DFT (PBEsol) run on La2O2Se (space group P-3m1), (11-20) surface, 8.1 Å film finished: electron affinity = 1.99 eV
optB88-vdW run on SnSeO4, sheet finished: electron affinity = 4.72 eV